| Crystal | Symmetry | System | Method | Remark | Result |
|---|---|---|---|---|---|
| intermetallic Mg₄Y₃Cu₂ | - | (001)-oriented slab, film thickness ~8 Å, plane indexed on the ordered lattice, Sc replacing the outermost Y atoms | PBEsol | doubtful | density of states within about 0.2 eV of the Fermi level 0.865 states/eV per atom |
| intermetallic Y₂Ni₂Sn | - | (010)-oriented slab, approximately 11 Å thick, with Pt on the outermost Ni sites | HISS | - | density of states within about 0.2 eV of the Fermi level 0.430 states/eV per atom |
| scandium vanadium boride (ScV₂B₆) | P6/mmm | (10-10) slab, film 9.1 angstroms in thickness | r2SCAN+D3(BJ)-ATM | - | density of states within about 0.2 eV of the Fermi level 0.324 states/eV per atom |
| intermetallic Zr₃Ti₂Zn | P4/mmm | (110) slab, film 4.3 angstroms in thickness | HSE06 | - | density of states within about 0.2 eV of the Fermi level 0.703 states/eV per atom |
| intermetallic RhCu₅ | C2/m | (010) slab, film 5.4 angstroms in thickness | PBEsol | - | density of states within about 0.2 eV of the Fermi level 0.661 states/eV per atom |
| intermetallic Pt₄NiAg | P4/mmm | (101) slab, film 10.7 angstroms in thickness | r2SCAN | - | density of states within about 0.2 eV of the Fermi level 0.749 states/eV per atom; spin polarisation near the Fermi level -14.65 %; largest spin moment on one atom 1.246 μB |
| La2NiCuGe2 | P-6m2 | (11-20) surface, 6.2 Å film | LDA | - | density of states within about 0.2 eV of the Fermi level 0.793 states/eV per atom |
| hafnium vanadium sulfide (Hf₃V₂S₁₀) | C2/m | two-dimensional structure, 2 monolayers | r2SCAN+D3(BJ) | - | density of states within about 0.2 eV of the Fermi level 0.311 states/eV per atom; spin polarisation near the Fermi level 89.78 %; largest spin moment on one atom 1.180 μB |
| lanthanum gold germanide (La₂AuGe) | P4/mmm | (110) slab, film 10.3 angstroms in thickness | BEEF-vdW | doubtful | density of states within about 0.2 eV of the Fermi level 0.787 states/eV per atom |
| In3Se2 | R-3m | (10-11) surface, 10.5 Å film | TM | - | density of states within about 0.2 eV of the Fermi level 0.271 states/eV per atom |
| zirconium titanium germanide (Zr₂Ti₃Ge₄) | P2₁/c | (010) slab, film 13.8 angstroms in thickness | HSEsol | - | density of states within about 0.2 eV of the Fermi level 0.494 states/eV per atom |
| intermetallic YRuRhSn | F-43m | (110) slab, film 9.2 angstroms in thickness | PBEsol | - | density of states within about 0.2 eV of the Fermi level 0.609 states/eV per atom |
| zirconium oxide (Zr₃O) | P6₃22 | (11-20) slab, film 11.2 angstroms in thickness | HSE06 | - | density of states within about 0.2 eV of the Fermi level 0.555 states/eV per atom |
| HfSbS₄ | C2/m | two-dimensional structure, 2 monolayers | mTASK | - | density of states within about 0.2 eV of the Fermi level 0.296 states/eV per atom |
| tantalum titanium carbide (Ta₂Ti₃C₅) | Immm | (001) slab, film 7.7 angstroms in thickness | r2SCAN | - | density of states within about 0.2 eV of the Fermi level 0.335 states/eV per atom |
| intermetallic Hf₂CoNi₆ | C2/m | (001) slab, film 5.9 angstroms in thickness | r2SCAN+rVV10 | - | density of states within about 0.2 eV of the Fermi level 0.996 states/eV per atom; spin polarisation near the Fermi level -48.01 %; largest spin moment on one atom 1.513 μB |
| intermetallic BaCaPt | P4/nmm | (100) slab, film 7.1 angstroms in thickness | r2SCAN | - | density of states within about 0.2 eV of the Fermi level 0.329 states/eV per atom |
| La2Pd2Sn | P4/mbm | (100) surface, 11.7 Å film | PBEsol | - | density of states within about 0.2 eV of the Fermi level 0.557 states/eV per atom |
| Sr2Ag2Ge | - | (010) film, about 12 Å thick (on the ordered crystal's own axes), with Zn for the outermost Ag | HSE06 | - | density of states within about 0.2 eV of the Fermi level 0.334 states/eV per atom |
| hafnium iridium aluminum silicide (Hf₃IrAl₃Si₂) | P-62m | (10-10) slab, film 5.7 angstroms in thickness | HSE06 | - | density of states within about 0.2 eV of the Fermi level 0.304 states/eV per atom |
| tantalum germanide (Ta₂Ge) | I4/mcm | (101) slab, film 10.0 angstroms in thickness | r2SCAN+D3(BJ) | - | density of states within about 0.2 eV of the Fermi level 0.687 states/eV per atom |
| intermetallic CrIr₂Pd | R-3m | - | r2SCAN | - | density of states within about 0.2 eV of the Fermi level 0.828 states/eV per atom; mean Fermi velocity 5.044 10⁵ m/s |
| intermetallic ScRuIn | - | (10-10)-oriented slab, film thickness ~11 Å, plane indexed on the ordered lattice, Cd replacing the outermost In atoms | r2SCAN | - | density of states within about 0.2 eV of the Fermi level 0.693 states/eV per atom |
| intermetallic Ti₃Ru₂Au | P4/mmm | - | PBEsol | - | density of states within about 0.2 eV of the Fermi level 0.786 states/eV per atom |